Calculated properties

compound, space group, case, functional, remark, result
ZrTiGe2O8, Cmm2, "(100) surface, 9.6 Å film", HSE06, -, mean distance to the nearest neighbour 1.856 Å; distance between the film's outermost nuclei 8.861 Å; shortest distance between two atoms 1.780 Å
Hf2ZrVN4, R3m, "(11-20) surface, 6.3 Å film", r2SCAN, -, mean distance to the nearest neighbour 2.053 Å; distance between the film's outermost nuclei 4.941 Å; shortest distance between two atoms 1.882 Å
HfFeRhAl, -, "(110) film, about 9 Å thick, with Tl for the outermost Al", PBEsol, -, mean distance to the nearest neighbour 2.585 Å; height between the outermost atoms 7.637 Å; distance from a replaced site to the nearest atom of the rest of the film 2.680 Å
Ir2Pt(001) surface, "Cmcm, no. 63", 9.6 Å slab, r2SCAN, -, mean distance to the nearest neighbour 2.657 Å; distance between the film's outermost nuclei 7.734 Å; shortest distance between two atoms 2.623 Å
La5Cu4Zn(101) surface, "P4/mmm, no. 123", 10.6 Å slab, r2SCAN, -, mean distance to the nearest neighbour 2.903 Å; distance between the film's outermost nuclei 9.876 Å; shortest distance between two atoms 2.561 Å
WAlO4, Cmmm, "(010) surface, 10.0 Å film", r2SCAN, -, mean distance to the nearest neighbour 1.884 Å; distance between the film's outermost nuclei 9.534 Å; shortest distance between two atoms 1.771 Å
CaAuAs, P-6m2, "(11-20) surface, 10.8 Å film", r2SCAN, -, mean distance to the nearest neighbour 2.680 Å; distance between the film's outermost nuclei 9.296 Å; shortest distance between two atoms 2.465 Å
Hf4SiP(101) surface, "P4/mcc, no. 124", 6.0 Å slab, r2SCAN, -, mean distance to the nearest neighbour 2.643 Å; distance between the film's outermost nuclei 4.590 Å; shortest distance between two atoms 2.561 Å
V5Co8(10-11) surface, "R-3m, no. 166", 11.8 Å slab, PBEsol, doubtful, mean distance to the nearest neighbour 2.331 Å; distance between the film's outermost nuclei 11.16 Å; shortest distance between two atoms 2.233 Å
Ta2Mo3S10, "Cm, no. 8", "two-dimensional (2D) nanosheet, layer count 1", r2SCAN+D3(BJ), -, mean distance to the nearest neighbour 2.417 Å; height between the outermost atoms 3.108 Å; lattice constant a 3.253 Å; lattice constant b 28.15 Å
Fe3Co2(110) surface, "P4/mmm, no. 123", 5.9 Å slab, r2SCAN, -, mean distance to the nearest neighbour 2.421 Å; distance between the film's outermost nuclei 4.198 Å; shortest distance between two atoms 2.388 Å
PdNi, -, "(11-20) film, about 8 Å thick, with Fe for the outermost Pd", PBEsol, -, mean distance to the nearest neighbour 2.386 Å; height between the outermost atoms 6.287 Å; distance from a replaced site to the nearest atom of the rest of the film 2.334 Å
TaNb2Mo3(010) surface, "Amm2, no. 38", 9.6 Å slab, r2SCAN, -, mean distance to the nearest neighbour 2.604 Å; distance between the film's outermost nuclei 8.074 Å; shortest distance between two atoms 2.405 Å
YGaSe2(11-20) surface, "R-3m, no. 166", 8.1 Å slab, HSE06, -, mean distance to the nearest neighbour 2.785 Å; distance between the film's outermost nuclei 6.226 Å; shortest distance between two atoms 2.707 Å
CaAu2GaAl, -, "film, in (100) orientation,, thickness ≈ 8 Å, Mg substituted for the outermost Al", PBEsol, -, mean distance to the nearest neighbour 2.675 Å; height between the outermost atoms 6.584 Å; distance from a replaced site to the nearest atom of the rest of the film 2.698 Å
ScTiNi, P-62m, "(10-10) surface, 3.6 Å film", PBEsol, -, mean distance to the nearest neighbour 2.382 Å; distance between the film's outermost nuclei 3.148 Å; shortest distance between two atoms 2.218 Å